DFT results

Q: What does DFT-HSE06 give for a Zr dopant on an Al site adjacent to a Zr dopant on an Al site in AlN (aluminum nitride) (remark: another spin is within 0.1 eV)?
A: The net spin moment (charge 0) is 2 μB.